First-principles data

With HSE06@PBE, we obtain for Zn3SSeTe (Imm2) (-1.5% uniaxial strain along [010]) a computed band gap of 1.9 eV.

With DFT (r2SCAN), we obtain for ZnAl2SiN4 (I-42m, no. 121) a formation energy of -1.3 eV/atom.